Compound & Symmetry & Case & experimental value & Functional & Remark & Result \\
\hline
O9Pb3SnZr2 & Amm2, no. 38 & - & - & PBE & doubtful & harmonic mean of the directional hole effective masses 0.821 mₑ \\
H2Li2O5Se & P2_1, no. 4 & - & - & SCAN & doubtful & harmonic mean of the directional hole effective masses 6.353 mₑ \\
chalcopyrite ZnSnP2 & I-42d & - & - & RPBE & - & harmonic mean of the directional hole effective masses 0.169 mₑ \\
HfN4Si2 & R3m, no. 160 & - & - & LDA & doubtful & harmonic mean of the directional hole effective masses 1.142 mₑ \\
BeHg3Zn2Se6 & Cm & on the lattice of BeHg3Zn2S6 & - & PBEsol & doubtful: a control may not isolate what it is meant to, or may not be quite as described & harmonic mean of the directional hole effective masses 0.136 mₑ \\
Ge5Si4Sn & Cm, no. 8 & - & - & PBEsol & doubtful: the gap is so narrow that the bands may be inverted & harmonic mean of the directional hole effective masses 0.120 mₑ \\
BaCaO6Ti2 & Amm2, no. 38 & - & - & RPBE & - & harmonic mean of the directional hole effective masses 1.421 mₑ \\
rock-salt BaS & - & - & - & PBEsol & - & harmonic mean of the directional hole effective masses 0.575 mₑ \\
O2Si & C2, no. 5 & - & - & GLLB-SC & doubtful & harmonic mean of the directional hole effective masses 6.434 mₑ \\
C3Si2Ti & P3m1, no. 156 & -2.25% (0001) biaxial strain & - & LDA & doubtful & harmonic mean of the directional hole effective masses 0.860 mₑ \\
BaH2Se2Ti & Pmm2, no. 25 & - & - & GLLB-SC & - & harmonic mean of the directional hole effective masses 0.421 mₑ \\
Al2LaLuO6 & I-42m, no. 121 & +3% biaxial strain in (001), no Poisson relaxation & - & PBE & doubtful & harmonic mean of the directional hole effective masses 1.292 mₑ \\
Bi2Se3 & - & ultrathin sheet & - & r2SCAN & doubtful: two programs disagree under PBEsol & harmonic mean of the directional hole effective masses 0.875 mₑ \\
O2TeY2 & I4/mmm, no. 139 & -1% (001) biaxial strain & - & PBEsol & - & harmonic mean of the directional hole effective masses 0.395 mₑ; energy difference ΔE with respect to the unstrained lattice 2.696 meV per atom; average in-plane normal stress (+ tensile, − compressive) -2.248 GPa \\
LaO3Y & C2/m, no. 12 & - & - & r2SCAN & - & harmonic mean of the directional hole effective masses 1.983 mₑ \\
wurtzite OZn & - & -1% uniaxial strain parallel to [1-100] & unstrained OZn (wurtzite, P63mc): hole mass 0.59 m_e (single value) & PW91 & - & harmonic mean of the directional hole effective masses 0.475 mₑ; energy difference ΔE with respect to the unstrained lattice 0.348 meV per atom; axial stress under uniaxial loading (tensile positive) -1.005 GPa \\
Ba4Hf3S12Zr & P-1, no. 2 & - & - & r2SCAN & doubtful & harmonic mean of the directional hole effective masses 0.411 mₑ \\
Ag2AsIPb & P3m1, no. 156 & - & - & PBEsol & - & harmonic mean of the directional hole effective masses 0.244 mₑ; Hill shear modulus 13.58 GPa; E_Hill 36.63 GPa; elastic stiffness constant C11 65.98 GPa; elastic stiffness constant C12 32.27 GPa \\
Ba2ZrTiO6 & Fm-3m & +0.5% biaxial strain in the (001) plane & - & LDA & - & harmonic mean of the directional hole effective masses 1.128 mₑ; energy difference ΔE with respect to the unstrained lattice 0.794 meV per atom; average in-plane normal stress (+ tensile, − compressive) 1.881 GPa \\
MoSe8W3 & Pmm2, no. 25 & +3.6% [010] uniaxial strain, lateral dimensions fixed & - & GFN1-xTB (tight binding) & doubtful & harmonic mean of the directional hole effective masses 1.237 mₑ \\
Cu2WS2Se2 & - & sheet, -0.8% biaxial strain in its plane & - & GLLB-SC & - & harmonic mean of the directional hole effective masses 0.502 mₑ \\
Cd2MgS4Zn & P3m1, no. 156 & - & - & PBEsol & - & harmonic mean of the directional hole effective masses 0.432 mₑ; Hill shear modulus 19.50 GPa; E_Hill 53.05 GPa; elastic stiffness constant C11 88.92 GPa; elastic stiffness constant C12 51.48 GPa \\
MgCdZn2S4 & P3m1 & -3% uniaxial strain along [0001] & - & GLLB-SC & - & harmonic mean of the directional hole effective masses 0.611 mₑ \\
HfO4Zr & P4/nbm, no. 125 & with the lattice vectors of HfTiO4 & - & r2SCAN & doubtful & harmonic mean of the directional hole effective masses 1.235 mₑ \\